Computed values

r²SCAN gives a neutral O interstitial in HfTa5Mo6 in Immm (24-atom cell, from the pure elements) a formation energy of -3.15 eV.
HSEsol predicts that triclinic Al3GaIn2Sb6 in P1 has a calculated widest gap near the Fermi level of 1.149 eV and a calculated gap between filled and empty levels of 1.149 eV.
HSE gives a (110) film of Ni4Zn (about 12 Å thick ({210} on the underlying cubic axes), with Co for the outermost Ni) a magnetic moment of 0.77 μB/atom.
HSE predicts that monoclinic CdMg2Se3 in Cc has a mean distance from Mg to its 4 nearest neighbours of 2.574 Å.
r²SCAN+rVV10 gives a Li_i^{0} center in tetragonal ordered Rb0.5Li0.5Cl in P4/nmm (32-atom cell, from the pure elements) (remark: doubtful: it includes the strain energy of another functional's geometry) a formation energy of 1.86 eV.
HSE gives TaNiSi in Pnma a density of states within about 0.4 eV of the Fermi level of 0.397 states/eV per atom.
GGA-PBEsol predicts that a (110)-oriented slab of InZnHf2 (about 8 Å thick, with Ga for the outermost In) has a density of states within about 0.2 eV of the Fermi level of 0.887 states/eV per atom.
MACE-MPA-0+D3(BJ) (machine-learned potential) predicts that monoclinic Al2NP in Cm has a shear modulus (Hill average) of 56.90 GPa, a Young's modulus (Hill average) of 149.5 GPa, a Poisson's ratio (Hill average) of 0.314, a Vickers hardness (empirical estimate) of 8.592 GPa, a longitudinal speed of sound in a polycrystal of 8.595 km/s and a transverse speed of sound in a polycrystal of 4.475 km/s.
BLYP predicts that orthorhombic Sn2Sc3Zr3 in Fmmm has a volume of 23.4 Å³/atom.
HSE predicts that the (010) face of monoclinic RuSr3C4 in C2/m (9.4 Å film) (remark: doubtful: it includes the strain energy of another functional's geometry) has a surface energy of 1.14 J/m2.
r²SCAN gives an Ir_Ga^{0} center (site 1 of 2) in tetragonal ordered IrGa0.75Al0.25 in P4/mmm (32-atom cell) a mean outward shift of the defect site's first shell of neighbours of 0.053 Å and a largest shift of a host atom of 0.279 Å.
HSE predicts that a Zn_In center in orthorhombic Sn2InAu4 in Pbam (1 in 4) (remark: doubtful: it relaxed to a cell whose proportions differ from the given one's by over 8%) has a substitution energy of 0.24 eV.
r²SCAN-L predicts that the (100) face of tetragonal NiHf4Ge in I422 (12.9 Å film) has a density of states within about 0.2 eV of the Fermi level of 1.073 states/eV per atom.
HSE gives the (010) face of monoclinic ZrRb2Cl4Br2 in C2/m (14.5 Å film) an electron affinity of 3.29 eV.
r²SCAN+rVV10 gives the (11-20) face of hexagonal Rh3Cr in P-6m2 (6.6 Å film) (remark: doubtful) a work function of 4.29 eV.
HSE gives a Sn_Mg center (4-fold site) in orthorhombic Mg2SiO4 in Cmc21 (1 in 20) (remark: doubtful: a label or description may not fit the structure that was computed) a mean distance from the doped site to its 4 nearest neighbours of 2.253 Å.
GGA-PBEsol gives an Al_Fe^{0} center (site 2 of 4) in trigonal AlFe8Ti3 in P3m1 (36-atom cell) (remark: doubtful) a density of states within about 0.4 eV of the Fermi level of 1.097 states/eV per atom, a spin polarisation near the Fermi level of -2.77 %, a net spin moment of the cell of 18.24 μB and a largest spin moment on one atom of 1.230 μB.
HSE gives the (11-20) face of trigonal Sn2Ir2Mg in P-3m1 (8.9 Å film) a work function of 4.36 eV.
DFT-LDA predicts that As substituting for Se (site 2 of 3) in TiMoSe3Te in P3m1 (1 in 12) (remark: doubtful: it includes the strain energy of another functional's geometry) has a substitution energy of 1.29 eV.
r²SCAN gives rhombohedral AuMn2C in R-3m a magnetic moment of 1.41 μB/atom.
MACE-MPA-0 (machine-learned potential) gives monoclinic In2Au3Pd3Ni in Cm a shear modulus (Hill average) of 31.81 GPa, a Young's modulus (Hill average) of 87.87 GPa, a highest zone-centre vibration of the computed cell of 152.9 cm⁻¹, an energy of mixing from Pd4Au3In2 and Ni4Au3In2 in the C2/m structure of 12.73 meV/atom, a Poisson's ratio (Hill average) of 0.381 and a longitudinal speed of sound in a polycrystal of 3.549 km/s.
GGA-PBEsol gives the (001) face of cubic PtSrGe in P213 (13.2 Å film) a work function of 3.36 eV.
HSE gives a (100)-oriented slab of Mo6WTa2 (about 12 Å thick (on the ordered crystal's own axes)) a work function of 3.89 eV.
Stillinger-Weber (force field) predicts that Hg8S6TeSe in Pm has a transverse speed of sound in a polycrystal of 1.666 km/s and an elastic Debye temperature of 187.1 K.
PET-OMat-S (machine-learned potential) predicts that Au3TaSe3S in R3m has a volume of 29.2 Å³/atom.
HISS predicts that orthorhombic Al6NiCo5 in Immm has a density of states within about 0.4 eV of the Fermi level of 0.263 states/eV per atom, a spin polarisation near the Fermi level of -18.11 % and a largest spin moment on one atom of 1.433 μB.
PET-OMAD-S (machine-learned potential) gives an isolated sheet of monoclinic NbHf4S10 in C2/m (1 layer) (remark: doubtful: it includes the strain energy of another functional's geometry) a formation energy of -1.46 eV/atom.
r²SCAN gives the (11-20) surface of PtAu3 in R-3m (7.1 Å film) a work function of 5.02 eV.
HSE predicts that rutile-type ZrO2 in P42/mnm has a lattice constant a of 4.857 Å, a lattice constant c of 3.249 Å, a density of 5.340 g/cm³, a mean distance to the nearest neighbour of 2.100 Å and a mean distance from Zr to its 6 nearest neighbours of 2.101 Å. In experiments on ZrO2 (phase not stated), the density is 6.1 g/cm³ (ceramic, hot isostatically pressed).
PET-OMat-S (machine-learned potential) gives tetragonal NbRb2Cl4Br2 in I4/mmm a volume of 32.6 Å³/atom.
r²SCAN gives an O_i^{0} center in cubic Ir7V in Fm-3m (32-atom cell) a density of states within about 0.4 eV of the Fermi level of 0.700 states/eV per atom.
GGA-PBEsol gives Sc6Sn2N in Fm-3m a formation energy of -0.92 eV/atom.